First-principles data

With HSE06, we obtain for Sr2C3ON4(CO3) [P1] a computed least direct gap of 3.56 eV.
Calculations on NaAgAl₂S₄ [I-4, #82] with HSEsol yield a computed least direct gap of 3.76 eV, a density of 3.02 g/cm³ and an energy above competing phases of 12 meV/atom.
Calculations on Lu₁₁Ag₉F₄₂ [P-6, #174] with HSE06 yield a computed least direct gap of 4.70 eV.
Calculations on CsTl₂Br₃ [P-3m1, #164] with HSE06 yield a computed least direct gap of 3.91 eV.
Calculations on BaMgI4 [I41/a] with HSE06 yield a computed least direct gap of 4.54 eV.
With r2SCAN+rVV10, we obtain for rubidium copper trichloride (RbCuCl₃) [I4/mcm, #140] a computed least direct gap of 0.22 eV.
With r2SCAN+U, we obtain for MgNi₃O₆ [R3, #146] a computed least direct gap of 1.26 eV.
Calculations on Cs₂AgAuO₂ [C2/m, #12] with r2SCAN yield a computed least direct gap of 1.69 eV.
With HSE06, we obtain for NaAcS2 [I41/amd] a computed least direct gap of 3.75 eV, a computed band gap with spin-orbit coupling of 3.59 eV, a density of 4.68 g/cm³ and an energy above competing phases of -35 meV/atom.
Calculations on Al2Se3 [Cc] with HSEsol yield a computed least direct gap of 3.10 eV and a density of 3.97 g/cm³. In experiments on Al2Se3 (defect wurtzite, P63mc), the density is 3.91 g/cm³. In experiments on Al2Se3 (wurtzite, P63mc), the band gap is 3.1 eV (298 K).
With HSE06, we obtain for ScO(OH) [Pmn21] a computed least direct gap of 6.46 eV, a density of 3.42 g/cm³ and an energy above competing phases of 19 meV/atom. Experiment gives ScO(OH) (orthorhombic, Cmcm) a density of 3020 kg/m³.
Calculations on Gd₂ScH₃S₃ [P-62m, #189] with r2SCAN yield a computed least direct gap of 1.88 eV.
Calculations on NaLiSnTe₂ [P4/nmm, #129] with HSEsol yield a computed least direct gap of 0.97 eV, a density of 4.92 g/cm³ and an energy above competing phases of 32 meV/atom.
With HSE06, we obtain for barium zinc fluoride (BaZnF₄) [I4₁/a, #88] a computed least direct gap of 7.54 eV.
With r2SCAN+U, we obtain for CrVO₂ [P2/c, #13] a computed least direct gap of 0.43 eV.
Calculations on lithium selenoindate (LiInSe₂) [R-3m, #166] with HSE06 yield a computed least direct gap of 1.90 eV, a density of 5.40 g/cm³ and an energy above competing phases of 91 meV/atom. Measurements on LiInSe2 (orthorhombic, Pna21) find a band gap of 2.86 eV (direct) and a density of 4.47 g/cm³.